Computed values

r²SCAN gives S diffusion along the Σ5 (210)[001] symmetric tilt grain boundary in fcc Ir (remark: this method missed its lab check) a S–V pair migration energy along [001] (Ir sites) of 1.70 eV, a S–V pair migration energy along [1-20] (Ir sites) of 1.97 eV, a S interstitial/interstitialcy migration energy, [001] direction of 1.20 eV and a S interstitial/interstitialcy migration energy, [1-20] direction of 1.48 eV.